According to DD-RSH-CAM, Si substituting for Al (Si_Al) in Al2 Cu2 S1 Te3 in C2, No. 5 has a trap level E_t − E_v (0/+) of 1.70 eV, a trap depth E_c − E_t (0/+) of 0.77 eV, a trap level E_t − E_v (-/0) of 1.83 eV and a trap depth E_c − E_t (-/0) of 0.64 eV.
At the r2SCAN with HSE06 band edges level, H substituting for O (H_O) in O1 Zn1 (remark: further charges may be stable) shows a trap level E_t − E_v (0/+) of 2.49 eV. Experiment gives O1 Zn1 (P63mc) a defect level below the conduction band of 35 meV (for H, donor, ionization energy).
At the r2SCAN with HSE06 band edges level, W substituting for Ta (W_Ta) in monoclinic InTaO₄ shows a trap level E_t − E_v (0/+) of 4.16 eV, a trap depth E_c − E_t (0/+) of 1.14 eV, a trap level E_t − E_v (-/0) of 4.66 eV, a trap depth E_c − E_t (-/0) of 0.64 eV, a trap level E_t − E_v (2-/-) of 5.23 eV and a trap depth E_c − E_t (2-/-) of 0.07 eV.
At the r2SCAN with HSE06 band edges level, a native Al interstitial (Alᵢ) in chalcopyrite Ga₀.₅Al₀.₅As in I4̄2d, No. 122 (remark: further charges may be stable) shows a trap level E_t − E_v (+/3+) of 0.23 eV and a trap depth E_c − E_t (+/3+) of 1.85 eV.